Calculated properties

O_N-doped cubic BN (F-43m) at 6.25% N-site occupancy (5.3×10^21 cm^-3), periodic dopants in charge state q = 0, undoped lattice parameters from r2SCAN, w/o SOC by LAK on r²SCAN geometries (remark: not checked against measurements) => E<sub>F</sub> − E<sub>C</sub> (rigid-band approximation, undoped host at the same electron concentration) 1.097 eV, rigid-band density of states at the Fermi level of the undoped host at the same electron concentration 8.2e+21 per eV per cm³
InGaZnO4 (R3m) with Ti on 25% of the Zn sites (3.1×10²¹ cm⁻³), crystal with Ga and Zn in separate layers, periodic array of neutral dopants, at the undoped r2SCAN lattice, site symmetry m, no spin-orbit coupling by LAK on r²SCAN geometries (remark: not checked against measurements; another form is close in energy, and other methods may prefer it) => E<sub>F</sub> − E<sub>C</sub> (undoped host with the same number of electrons in jellium) 1.961 eV